Benchmark for rock-salt InP (Fm-3m)

Bulk modulus: calculated: DFT (PBEsol) 85.35 GPa; PET-OMAD-S (machine-learned potential) 80.22 GPa; hybrid DFT (HSE06) 86.9 GPa; DFT (LDA) 88.83 GPa; GFN1-xTB (tight binding) 100.1 GPa; PBE+D4 82.82 GPa; rSCAN 85.04 GPa; BLYP 54.19 GPa; DFT (r2SCAN) 85 GPa; HSEsol 93.63 GPa; DFT (PBE) 74.32 GPa; PBE+D3(BJ) 83.24 GPa; PET-MAD-S 1.6 (machine-learned potential) 78.34 GPa; optB88-vdW 70.54 GPa | expt.: 130 GPa (6-coordinate, high-pressure phase)